Relaxed structures from a DFT study of interstitial Si near the interface of HfO2/SiO2 on Si(001)

They can include metastable forms and reference structures, such as a clean host or a free molecule. Learned potentials proposed many of the starting structures, and made any amorphous part.

A periodic cell (H4Hf33O130Si123, charge +2), relaxed in r2SCAN:
290
Lattice="10.8885 0 0 0 10.8885 0 1.0762 -0.3654 37.9438" pbc="T T T"
O 2.868 2.731 0.099
O 8.335 8.107 0.174
Si 4.04 3.861 0.298
Si 9.47 9.27 0.295
Si 1.613 1.734 0.428
Si 2.012 7.044 0.414
Si 4.11 9.371 0.39
Si 7.222 6.969 0.518
Si 7.53 1.802 0.578
Si 9.201 3.581 0.594
Si 2.852 0.047 1.593
Si 5.691 2.788 1.644
Si 0.257 8.156 1.557
Si 8.499 0.027 1.725
Si 3.05 5.464 1.738
Si 5.647 8.204 1.73
Si 0.124 2.778 1.846
Si 8.34 5.387 1.795
Si 4.29 1.381 2.959
Si 9.805 6.799 3
Si 1.555 9.543 2.99
Si 7.045 9.579 3.041
Si 6.949 4.11 3.145
Si 1.578 4.163 3.073
Si 4.371 6.814 3.125
Si 9.81 1.307 3.186
Si 5.648 0.04 4.37
Si 2.952 2.742 4.362
Si 8.373 2.719 4.422
Si 0.238 5.503 4.436
Si 2.937 8.202 4.371
Si 8.422 8.176 4.357
Si 0.285 -0.038 4.479
Si 5.676 5.477 4.521
Si 4.306 9.556 5.745
Si 1.632 1.383 5.774
Si 7.005 1.38 5.756
Si 4.279 4.091 5.778
Si 9.754 4.104 5.756
Si 7.082 6.847 5.79
Si 1.594 6.863 5.764
Si 9.759 9.513 5.772
Si 2.976 0.03 7.141
Si 8.39 0.02 7.08
Si 0.238 2.745 7.104
Si 5.666 2.744 7.114
Si 2.942 5.49 7.102
Si 8.421 5.465 7.143
Si 0.232 8.18 7.139
Si 5.685 8.206 7.111
Si 9.743 1.38 8.446
Si 1.593 4.134 8.448
Si 4.345 1.393 8.494
Si 7.026 4.1 8.472
Si 4.317 6.828 8.464
Si 9.773 6.829 8.507
Si 1.595 9.545 8.48
Si 7.054 9.572 8.458
Si 5.72 0.032 9.832
Si 11.085 0.006 9.799
Si 8.377 2.725 9.822
Si 2.987 2.809 9.788
Si 5.676 5.47 9.827
Si 11.141 5.467 9.837
Si 2.976 8.194 9.836
Si 8.396 8.216 9.825
Si 1.605 1.408 11.028
Si 9.733 4.113 11.137
Si 7.049 1.368 11.242
Si 4.337 4.128 11.227
Si 1.613 6.832 11.196
Si 7.012 6.869 11.16
Si 4.384 9.547 11.173
Si 9.73 9.564 11.225
Si 3.006 0.116 12.361
Si 11.116 2.694 12.381
Si 8.398 5.535 12.467
Si 11.133 8.204 12.534
Si 5.692 2.742 12.592
Si 2.999 5.527 12.584
Si 5.702 8.188 12.616
Si 8.349 -0.021 12.655
Si 1.571 4.06 13.704
Si 1.702 9.629 13.69
Si 9.822 1.362 13.841
Si 7.061 4.189 13.85
Si 4.307 1.339 13.905
Si 9.749 6.864 13.892
Si 4.279 6.914 14.052
Si 7.018 9.506 14.127
Si 8.768 3.077 14.992
Si 10.971 5.242 15.018
Si 0.558 0.196 15.084
Si 2.633 2.501 15.055
Si 5.913 5.719 15.243
Si 3.302 8.799 15.181
Si 5.115 10.424 15.211
Si 8.224 7.858 15.425
O 1.576 1.372 15.608
O 9.868 4.142 15.616
O 7.061 6.759 15.77
H 0.834 5.872 16.131
O 8.067 2.351 16.272
O 3.075 3.255 16.439
O 11.134 10.216 16.457
H 5.378 -0.042 16.62
O 5.286 5.124 16.642
O 2.501 8.704 16.656
O 8.866 8.122 16.941
Si 1.233 9.364 17.431
Si 7.953 2.622 17.831
Si 2.569 3.381 17.956
O 1.087 4.079 18.042
O 9.962 5.921 17.992
O 6.488 3.28 18.128
Si 5.376 4.459 18.082
Si 9.774 7.522 18.134
O 11.228 8.212 18.141
O 9.249 3.443 18.39
O 7.95 1.146 18.504
O 3.874 4.126 18.645
Si 10.486 4.5 18.57
O 1.795 10.301 18.629
O 2.473 1.952 18.684
O 5.986 5.511 19.203
Si 1.807 0.753 19.505
O 9.058 7.805 19.617
O 11.166 1.214 19.915
Si 7.514 0.725 19.976
O 6.551 10.31 19.986
O 10.67 4.687 20.174
O 6.885 2.07 20.645
Si 6.439 5.327 20.71
O 8.828 0.393 20.882
O 2.613 0.508 20.882
Si 10.246 1.086 21.213
O 7.774 4.586 21.209
Si 9.279 8.031 21.202
Hf 6.085 8.908 21.25
O 6.32 6.745 21.439
O 5.32 4.173 21.45
O 3.399 5.898 21.589
O 10.414 9.009 21.642
Hf 9.813 4.53 21.858
Si 6.272 2.764 21.973
O 4.228 8.381 21.957
O 7.902 8.555 21.986
O 9.982 2.495 22.063
O 2.768 3.273 22.084
O 9.376 6.611 22.06
O 1.648 7.843 22.14
Si 3.808 4.466 22.177
O 5.012 1.724 22.255
Si 3.089 7.293 22.356
O 10.99 0.346 22.453
Hf 3.051 1.17 22.666
O 5.77 10.173 22.723
O 11.341 4.916 23.172
Hf 0.754 9.332 23.171
Hf 7.612 6.68 23.291
O 2.69 10.122 23.456
O 1.562 1.933 23.765
O 3.843 4.633 23.815
O 6.477 5.109 23.805
Hf 6.218 0.918 23.903
O 8.882 4.844 23.944
O 3.382 7.234 24.038
Hf 10.407 1.555 24.121
O 5.927 7.63 24.084
Hf 4.503 9.148 24.077
O 8.395 1.776 24.234
Hf 1.837 3.874 24.256
O 4.262 1.228 24.538
O 11.47 7.865 24.651
Hf 10.408 6.058 24.782
O 8.709 7.419 24.806
O 10.73 10.592 24.83
Hf 7.484 3.575 24.892
Hf 5.054 5.974 25.009
O 6.002 10.143 25.146
O 10.991 3.155 25.338
O 1.369 5.55 25.527
O 6.461 1.752 25.739
O 5.576 4.105 25.882
O 2.685 3.133 25.991
Hf 2.124 7.374 26.029
O 3.587 8.973 25.955
Hf 4.525 2.402 26.262
O 6.658 6.289 26.375
O 3.753 6.141 26.545
O 8.545 9.72 26.574
O 9.787 6.026 26.663
Hf 8.267 7.538 26.836
Hf 10.439 10.398 26.846
O 1.57 0.804 26.855
O 7.967 3.712 26.857
O 9.971 1.451 27.05
O 1.19 9.091 26.997
Hf 6.713 10.542 26.956
Hf 0.941 2.726 27.235
Hf 2.918 10.369 27.232
O 4.658 0.612 27.381
O 6.47 8.71 27.698
Hf 6.508 4.821 27.852
O 1.896 6.953 28.121
O 5.014 3.259 28.184
O 10.377 3.909 28.239
O 9.854 7.918 28.17
O 7.31 1.051 28.28
Hf 8.856 2.486 28.386
O 2.294 3.793 28.378
Hf 3.252 5.56 28.548
O 7.957 6.104 28.562
Hf 9.895 5.821 28.849
O 5.186 6.217 28.905
O 10.583 10.354 28.913
Hf 11.589 8.488 29.096
O 2.692 9.66 29.073
Hf 5.679 1.724 29.377
O 0.951 1.856 29.358
O 7.281 3.44 29.431
Hf 5.783 8.126 29.508
O 5.473 10.436 29.76
O 3.742 1.448 29.912
O 11.059 6.855 30.174
O 9.289 1.899 30.275
Hf 2.37 2.935 30.262
O 2.952 5.072 30.429
O 7.393 8.049 30.476
Hf 10.877 0.494 30.647
Hf 3.686 10.333 30.665
O 9.515 4.67 30.767
O 4.416 8.412 30.942
O 11.629 9.329 30.973
O 5.809 2.535 31.274
Hf 7.925 3.256 31.448
O 1.94 0.807 31.626
O 1.028 3.663 31.647
Si 10.559 4.477 31.986
Si 7.704 8.337 32.043
O 3.453 3.323 32.14
O 7.045 4.928 32.102
O 9.859 0.142 32.326
O 2.384 7.18 32.312
O 9.154 7.759 32.316
Hf 11.14 7.826 32.263
O 7.479 9.907 32.31
Hf 2.494 5.153 32.535
O 7.738 1.666 32.587
Si 4.803 2.569 32.572
O 11.23 5.762 32.679
O 3.193 9.793 32.737
O 4.255 1.044 32.836
O 6.463 7.568 32.856
Si 8.371 0.233 32.95
Si 2.72 0.437 33.037
O 4.699 5.901 33.001
O 9.713 3.556 33.055
Hf 4.04 7.899 33.071
Si 6.352 5.899 33.165
O 5.432 3.277 33.879
O 11.18 8.726 33.993
O 1.906 0.746 34.344
O 2.416 5.173 34.473
O 8.193 0.053 34.557
O 7.174 5.784 34.553
Si 9.95 3.408 34.743
O 3.38 7.577 34.88
O 11.48 2.85 35.039
O 8.735 2.49 35.229
O 3.461 2.52 35.301
O 9.629 4.894 35.264
O 9.235 7.449 35.258
Si 5.086 2.782 35.427
Si 10.723 8.131 35.428
Si 1.93 1.941 35.469
Si 8.479 6.034 35.515
Si 2.398 6.413 35.519
Si 7.772 1.223 35.597
O 6.158 1.544 35.561
O 11.78 6.949 35.747
O 5.423 3.824 36.621
O 10.806 9.229 36.631
O 1.85 1.263 36.923
O 2.827 5.851 36.965
O 7.872 5.962 37.006
O 8.166 0.769 37.073
H 5.823 9.562 37.107
H 10.743 3.626 37.194
O 4.104 7.862 37.86

A periodic cell (H4Hf33O130Si123), relaxed in r2SCAN:
290
Lattice="10.8885 0 0 0 10.8885 0 1.0762 -0.3654 37.9438" pbc="T T T"
O 2.876 2.73 0.148
O 8.335 8.114 0.208
Si 4.053 3.859 0.291
Si 9.482 9.266 0.276
Si 1.617 1.732 0.431
Si 2.02 7.034 0.385
Si 4.118 9.373 0.392
Si 7.226 6.964 0.508
Si 7.539 1.799 0.563
Si 9.211 3.581 0.593
Si 0.266 8.146 1.541
Si 2.856 0.046 1.596
Si 5.702 2.785 1.64
Si 8.51 0.025 1.713
Si 3.056 5.464 1.728
Si 5.652 8.199 1.728
Si 8.343 5.383 1.794
Si 0.126 2.773 1.852
Si 4.297 1.379 2.955
Si 9.811 6.798 2.991
Si 1.556 9.535 2.983
Si 7.053 9.579 3.031
Si 6.952 4.107 3.144
Si 1.584 4.164 3.067
Si 4.369 6.813 3.12
Si 9.809 1.303 3.185
Si 8.426 8.173 4.349
Si 5.653 0.035 4.365
Si 2.955 2.74 4.357
Si 8.374 2.715 4.421
Si 0.241 5.499 4.43
Si 2.937 8.199 4.368
Si 5.675 5.474 4.516
Si 0.286 10.844 4.473
Si 4.307 9.553 5.74
Si 1.632 1.378 5.766
Si 7.006 1.375 5.755
Si 4.278 4.088 5.776
Si 9.755 4.101 5.752
Si 7.082 6.845 5.784
Si 1.593 6.859 5.762
Si 9.759 9.509 5.768
Si 2.975 0.027 7.136
Si 8.388 0.014 7.078
Si 0.237 2.739 7.1
Si 5.666 2.741 7.11
Si 2.938 5.485 7.101
Si 8.419 5.46 7.138
Si 0.23 8.175 7.136
Si 5.683 8.201 7.107
Si 9.74 1.377 8.442
Si 1.587 4.129 8.447
Si 4.342 1.39 8.488
Si 7.024 4.096 8.47
Si 4.314 6.823 8.461
Si 9.768 6.824 8.503
Si 1.593 9.541 8.476
Si 7.049 9.567 8.457
Si 5.712 0.028 9.829
Si 11.081 0.002 9.795
Si 8.372 2.72 9.82
Si 2.986 2.806 9.784
Si 5.671 5.465 9.825
Si 11.131 5.46 9.837
Si 2.971 8.189 9.832
Si 8.388 8.207 9.824
Si 1.604 1.403 11.02
Si 9.723 4.107 11.142
Si 7.039 1.365 11.239
Si 4.332 4.125 11.227
Si 1.606 6.824 11.191
Si 7.004 6.86 11.164
Si 4.377 9.542 11.171
Si 9.723 9.558 11.218
Si 2.996 0.107 12.36
Si 11.12 2.691 12.373
Si 8.377 5.52 12.48
Si 11.123 8.194 12.527
Si 8.339 -0.029 12.645
Si 5.683 2.739 12.595
Si 2.994 5.526 12.584
Si 5.692 8.185 12.617
Si 1.569 4.057 13.706
Si 1.687 9.621 13.684
Si 9.817 1.356 13.813
Si 4.293 1.334 13.902
Si 7.033 4.183 13.876
Si 9.736 6.858 13.884
Si 4.263 6.92 14.056
Si 7.011 9.5 14.125
Si 8.764 3.06 14.977
Si 10.967 5.245 15.013
Si 0.531 0.18 15.076
Si 2.619 2.491 15.066
Si 3.284 8.81 15.193
Si 5.108 10.424 15.208
Si 5.872 5.719 15.274
Si 8.216 7.849 15.426
O 1.553 1.356 15.571
O 9.861 4.138 15.57
O 7.044 6.755 15.743
H 0.831 5.88 16.118
O 8.12 2.284 16.24
O 11.108 10.204 16.44
O 3.051 3.212 16.454
H 5.379 -0.035 16.61
O 5.212 5.183 16.666
O 2.487 8.739 16.658
O 8.863 8.107 16.918
Si 1.202 9.372 17.451
Si 7.952 2.6 17.799
O 6.499 3.316 17.967
Si 2.533 3.358 17.98
O 1.069 4.094 18.004
O 9.944 5.9 17.954
Si 5.359 4.457 18.095
Si 9.755 7.497 18.137
O 11.213 8.184 18.102
O 9.25 3.421 18.344
O 7.905 1.123 18.451
O 3.861 4.076 18.636
Si 10.469 4.491 18.584
O 1.728 10.316 18.643
O 2.367 1.943 18.707
O 5.954 5.471 19.225
Si 1.705 0.754 19.564
O 9.03 7.786 19.585
Si 7.36 0.715 19.906
O 11.048 1.174 19.933
O 6.517 10.219 19.892
O 10.667 4.678 20.166
O 6.501 2.005 20.385
Si 6.439 5.308 20.742
O 2.507 0.526 20.93
O 8.651 0.523 20.889
O 7.83 4.602 21.089
Si 10.116 1.101 21.242
Si 9.289 8.043 21.174
Hf 6.089 8.939 21.31
O 6.357 6.754 21.428
O 5.35 4.165 21.491
O 10.476 9.009 21.486
O 3.479 5.925 21.666
Si 6.245 2.586 21.905
Hf 9.781 4.548 21.878
O 9.39 6.641 22.043
O 4.225 8.437 21.968
O 7.946 8.596 21.982
O 9.959 2.522 22.081
O 2.759 3.337 22.181
O 1.655 7.81 22.153
O 4.881 1.788 22.349
Si 3.87 4.479 22.26
Si 3.12 7.328 22.405
O 10.801 0.313 22.48
Hf 3.034 1.144 22.731
O 5.786 10.274 22.691
Hf 0.718 9.31 23.139
O 11.327 4.92 23.178
Hf 7.619 6.726 23.301
O 2.596 10.092 23.431
O 1.51 1.928 23.749
O 6.448 5.167 23.79
O 3.854 4.678 23.895
O 8.851 4.89 23.887
Hf 6.387 1 23.976
O 5.933 7.695 24.045
O 3.4 7.303 24.077
Hf 4.537 9.315 24.113
Hf 10.38 1.567 24.151
Hf 1.849 3.886 24.247
O 8.381 1.814 24.277
O 4.235 0.852 24.623
O 11.452 7.86 24.633
Hf 10.398 6.039 24.79
O 8.73 7.439 24.818
O 10.724 10.597 24.835
Hf 7.368 3.6 24.885
Hf 5.076 6.055 25.022
O 6.14 10.079 25.158
O 10.999 3.192 25.349
O 1.387 5.564 25.52
O 2.722 3.071 25.948
O 6.596 1.583 25.991
O 5.602 4.186 25.96
Hf 2.131 7.403 26
O 3.616 8.988 25.975
Hf 4.636 2.372 26.079
O 6.678 6.336 26.385
O 3.755 6.182 26.552
O 8.597 9.722 26.616
O 9.792 6.016 26.674
Hf 8.276 7.569 26.849
Hf 10.481 10.412 26.839
O 1.537 0.798 26.855
O 7.96 3.708 26.911
O 9.972 1.465 27.033
O 1.208 9.096 26.983
Hf 6.77 10.581 26.963
Hf 0.967 2.734 27.202
Hf 2.972 10.426 27.184
O 4.673 0.648 27.441
O 6.519 8.695 27.719
Hf 6.516 4.83 27.851
O 1.886 6.941 28.119
O 5.021 3.275 28.169
O 9.892 7.911 28.176
O 10.4 3.899 28.26
O 7.362 0.985 28.446
Hf 8.844 2.491 28.351
O 2.305 3.8 28.361
Hf 3.27 5.566 28.508
O 7.983 6.112 28.583
Hf 9.912 5.823 28.827
O 5.183 6.24 28.915
O 10.602 10.356 28.928
O 2.709 9.662 29.017
Hf 11.622 8.491 29.072
Hf 5.662 1.74 29.315
O 0.985 1.85 29.366
O 7.275 3.439 29.447
Hf 5.791 8.153 29.495
O 5.432 10.379 29.761
O 3.748 1.438 29.965
Hf 2.397 2.944 30.235
O 11.064 6.875 30.197
O 9.326 1.934 30.296
O 2.962 5.085 30.419
O 7.397 8.063 30.487
Hf 10.885 0.517 30.627
Hf 3.652 10.305 30.634
O 9.516 4.675 30.791
O 4.395 8.384 30.957
O 11.706 9.334 30.967
O 5.826 2.509 31.277
Hf 7.933 3.239 31.41
O 1.051 3.674 31.637
O 1.941 0.812 31.659
Si 10.575 4.476 31.984
Si 7.71 8.353 32.042
O 3.473 3.336 32.137
O 7.072 4.919 32.116
Hf 11.151 7.828 32.211
O 9.867 0.113 32.317
O 2.386 7.183 32.322
O 9.163 7.794 32.337
O 7.464 9.918 32.337
Hf 2.5 5.157 32.492
O 7.771 1.683 32.624
Si 4.819 2.572 32.559
O 11.238 5.764 32.685
O 3.225 9.801 32.761
Si 8.388 0.235 32.941
O 4.263 1.076 32.916
O 6.481 7.57 32.869
Si 2.741 0.441 33.044
O 4.719 5.902 33.001
Hf 4.057 7.903 33.033
O 9.765 3.548 33.081
Si 6.369 5.9 33.153
O 5.44 3.291 33.881
O 11.215 8.705 33.986
O 1.928 0.74 34.368
O 2.431 5.162 34.458
O 8.229 0.054 34.563
O 7.188 5.785 34.559
Si 9.98 3.41 34.742
O 3.404 7.578 34.88
O 11.503 2.852 35.086
O 8.774 2.495 35.271
O 9.649 4.888 35.295
O 9.259 7.443 35.283
O 3.481 2.522 35.354
Si 5.106 2.786 35.409
Si 10.757 8.114 35.404
Si 1.952 1.937 35.472
Si 8.495 6.029 35.503
Si 2.426 6.409 35.484
Si 7.799 1.228 35.582
O 6.186 1.557 35.571
O 11.811 6.944 35.779
O 5.437 3.815 36.63
O 10.818 9.216 36.626
O 1.862 1.258 36.939
O 2.859 5.843 36.946
O 7.883 5.962 37.006
O 8.169 0.762 37.074
H 5.837 9.57 37.117
H 10.776 3.646 37.212
O 4.112 7.867 37.873

A periodic cell (H4Hf33O130Si123, charge +1, net moment 1 μB), relaxed in r2SCAN:
290
Lattice="10.8885 0 0 0 10.8885 0 1.0762 -0.3654 37.9438" pbc="T T T"
O 2.847 2.738 0.113
O 8.308 8.116 0.176
Si 4.029 3.86 0.274
Si 9.456 9.267 0.264
Si 1.592 1.734 0.403
Si 1.998 7.045 0.376
Si 4.092 9.385 0.393
Si 7.511 1.796 0.549
Si 7.201 6.967 0.485
Si 9.178 3.58 0.581
Si 0.235 8.146 1.535
Si 2.822 0.053 1.593
Si 5.67 2.78 1.629
Si 8.478 0.023 1.704
Si 3.027 5.464 1.714
Si 5.624 8.196 1.717
Si 0.097 2.769 1.831
Si 8.309 5.385 1.781
Si 4.262 1.384 2.955
Si 9.775 6.798 2.986
Si 1.521 9.539 2.981
Si 7.019 9.578 3.026
Si 6.918 4.107 3.135
Si 1.549 4.164 3.054
Si 4.337 6.814 3.114
Si 9.776 1.305 3.177
Si 8.39 8.174 4.35
Si 5.617 0.035 4.363
Si 2.917 2.745 4.356
Si 8.337 2.716 4.42
Si 0.204 5.497 4.426
Si 2.902 8.199 4.367
Si 0.247 -0.043 4.474
Si 5.638 5.473 4.513
Si 4.269 9.556 5.744
Si 1.592 1.383 5.769
Si 6.965 1.377 5.76
Si 4.237 4.093 5.779
Si 9.716 4.103 5.756
Si 7.043 6.847 5.786
Si 1.554 6.86 5.763
Si 9.718 9.511 5.774
Si 2.934 0.031 7.142
Si 8.345 0.013 7.089
Si 5.619 2.742 7.118
Si 11.085 2.741 7.109
Si 2.896 5.486 7.111
Si 8.377 5.463 7.145
Si 5.644 8.203 7.115
Si 11.077 8.175 7.144
Si 4.292 1.396 8.506
Si 9.697 1.377 8.455
Si 1.543 4.132 8.464
Si 6.978 4.099 8.477
Si 4.271 6.828 8.472
Si 9.725 6.826 8.518
Si 1.547 9.547 8.483
Si 7.005 9.568 8.475
Si 5.668 0.037 9.847
Si 11.035 0.002 9.814
Si 8.326 2.722 9.83
Si 2.926 2.802 9.815
Si 5.622 5.465 9.837
Si 2.925 8.198 9.841
Si 8.346 8.207 9.848
Si 11.084 5.461 9.858
Si 1.534 1.405 11.066
Si 4.282 4.128 11.246
Si 9.671 4.102 11.164
Si 1.559 6.839 11.204
Si 6.958 6.854 11.182
Si 4.321 9.559 11.185
Si 9.679 9.562 11.248
Si 7 1.372 11.262
Si 2.938 0.113 12.398
Si 11.032 2.681 12.431
Si 8.329 5.508 12.506
Si 5.639 2.744 12.617
Si 2.937 5.534 12.594
Si 5.645 8.198 12.613
Si 11.08 8.198 12.559
Si 8.299 -0.018 12.682
Si 1.498 4.072 13.714
Si 1.633 9.628 13.738
Si 4.251 1.348 13.929
Si 9.742 1.351 13.926
Si 6.992 4.172 13.919
Si 9.69 6.846 13.906
Si 4.221 6.938 14.045
Si 6.959 9.502 14.133
Si 2.581 2.538 15.067
Si 8.671 3.046 15.113
Si 10.894 5.224 15.057
Si 0.516 0.203 15.154
Si 3.248 8.802 15.215
Si 5.062 10.428 15.229
Si 5.838 5.758 15.255
Si 8.179 7.862 15.43
O 1.531 1.403 15.601
O 9.791 4.129 15.661
O 7.013 6.768 15.791
H 0.766 5.856 16.161
O 7.984 2.355 16.433
O 2.975 3.317 16.446
H 5.343 -0.041 16.635
O 5.126 5.234 16.637
O 11.166 10.283 16.571
O 2.469 8.692 16.694
O 8.865 8.156 16.91
Si 1.257 9.396 17.531
Si 7.814 2.77 17.968
Si 2.469 3.401 17.973
O 9.939 5.987 18.032
O 0.979 4.062 18.087
Si 5.202 4.611 18.098
O 6.373 3.494 18.175
Si 9.733 7.588 18.158
O 11.189 8.279 18.212
O 9.15 3.547 18.453
O 2.481 1.949 18.652
O 3.726 4.214 18.652
Si 10.415 4.564 18.655
O 1.92 10.28 18.718
O 7.65 1.425 18.838
O 5.731 5.69 19.219
Si 1.941 0.759 19.582
O 8.939 7.899 19.581
O 11.277 1.151 19.958
O 6.547 10.286 20.112
Si 7.449 0.721 20.24
O 10.599 4.74 20.243
Si 6.282 5.39 20.675
O 8.902 0.411 20.876
O 2.822 0.628 20.927
O 7.606 4.41 20.918
Si 10.336 1.065 21.241
Si 9.185 8.052 21.174
O 6.77 1.744 21.397
O 6.417 6.777 21.426
Hf 5.977 8.926 21.405
O 5.377 4.162 21.526
O 3.443 5.826 21.624
O 10.407 8.929 21.591
O 4.136 8.321 21.766
O 9.21 6.579 21.94
Hf 9.841 4.52 21.994
O 10.129 2.488 22.052
Si 6.966 3.273 22.085
O 7.887 8.657 22.062
O 2.856 3.194 22.172
O 1.589 7.668 22.17
Si 3.873 4.408 22.253
Si 3.084 7.246 22.35
O 11.006 0.265 22.473
O 5.383 10.421 22.641
Hf 3.16 1.044 22.843
O 11.393 4.895 23.179
Hf 0.725 9.209 23.158
O 2.611 9.962 23.338
Hf 7.665 6.844 23.379
Hf 6.548 0.941 23.722
O 4.794 1.983 23.689
O 6.522 5.216 23.691
O 1.63 1.823 23.798
O 3.843 4.684 23.867
O 8.938 4.991 23.966
O 3.427 7.277 24.024
O 5.919 7.77 23.961
O 8.497 1.69 24.102
Hf 10.499 1.46 24.169
Hf 4.44 9.306 24.238
Hf 1.898 3.815 24.258
Hf 7.51 3.605 24.749
O 11.541 7.797 24.689
O 8.836 7.515 24.844
O 10.776 10.491 24.829
Hf 10.49 6.033 24.86
Hf 5.092 6.021 24.953
O 6.242 10.167 24.958
O 3.753 0.319 25.182
O 11.042 3.133 25.307
O 1.447 5.473 25.55
O 6.566 1.655 25.649
O 5.662 4.084 25.728
Hf 4.62 2.271 26.015
O 2.754 3.016 25.951
Hf 2.21 7.322 26.044
O 3.767 8.742 26.097
O 6.733 6.316 26.265
O 3.824 6.019 26.505
O 8.625 9.735 26.582
O 9.841 6.007 26.693
O 8.015 3.686 26.798
Hf 6.809 10.59 26.845
O 1.498 0.772 26.912
Hf 8.327 7.59 26.858
O 1.305 9.085 26.934
Hf 10.535 10.381 26.865
O 9.969 1.44 26.967
Hf 3.037 10.442 26.984
Hf 0.992 2.71 27.227
O 4.801 0.674 27.448
O 6.526 8.742 27.62
Hf 6.563 4.8 27.72
O 5.066 3.259 28.002
O 1.997 6.917 28.112
O 9.967 7.941 28.124
O 7.379 1.033 28.245
O 10.423 3.91 28.222
Hf 8.886 2.492 28.311
O 2.351 3.757 28.352
Hf 3.355 5.505 28.506
O 8.006 6.117 28.506
Hf 9.941 5.829 28.831
O 5.254 6.227 28.84
O 2.788 9.69 28.945
O 10.645 10.339 28.917
Hf 0.845 8.501 29.053
Hf 5.691 1.729 29.243
O 0.959 1.873 29.349
O 7.294 3.441 29.355
Hf 5.795 8.166 29.424
O 5.505 10.431 29.747
O 3.778 1.472 29.888
O 11.125 6.886 30.146
O 9.308 1.913 30.238
Hf 2.403 2.926 30.246
O 3.018 5.047 30.4
O 7.403 8.079 30.406
Hf 10.909 0.51 30.616
Hf 3.692 10.331 30.56
O 9.539 4.686 30.744
O 4.428 8.394 30.884
O 11.76 9.347 30.938
O 5.833 2.547 31.214
Hf 7.931 3.245 31.364
O 1.972 0.85 31.602
O 1.058 3.697 31.624
Si 10.58 4.497 31.965
Si 7.726 8.358 31.969
O 3.476 3.324 32.133
O 7.087 4.925 32.064
O 9.187 7.801 32.237
Hf 11.176 7.846 32.197
O 9.879 0.129 32.288
O 2.409 7.184 32.269
O 7.489 9.921 32.273
Si 4.846 2.58 32.523
Hf 2.521 5.16 32.483
O 7.771 1.685 32.562
O 11.243 5.788 32.657
O 3.236 9.809 32.685
O 4.304 1.069 32.848
O 6.505 7.572 32.797
Si 8.389 0.241 32.903
Si 2.776 0.453 32.99
O 9.755 3.564 33.04
O 4.735 5.912 32.954
Hf 4.073 7.915 32.988
Si 6.386 5.907 33.107
O 5.46 3.295 33.847
O 11.201 8.726 33.955
O 1.952 0.749 34.307
O 2.447 5.181 34.433
O 8.215 0.06 34.519
O 7.197 5.794 34.512
Si 9.978 3.412 34.711
O 3.418 7.593 34.825
O 11.505 2.851 35.032
O 8.771 2.491 35.219
O 9.261 7.445 35.237
O 3.485 2.528 35.302
O 9.648 4.89 35.26
Si 1.957 1.937 35.429
Si 5.109 2.792 35.382
Si 10.75 8.129 35.382
O 6.184 1.559 35.534
Si 8.496 6.034 35.476
Si 2.438 6.433 35.46
Si 7.795 1.229 35.554
O 11.82 6.966 35.726
O 5.428 3.813 36.609
O 10.803 9.218 36.609
O 1.858 1.259 36.893
O 2.859 5.868 36.919
O 8.168 0.768 37.043
O 7.874 5.968 36.971
H 5.811 9.588 37.12
H 10.734 3.631 37.19
O 4.081 7.885 37.862
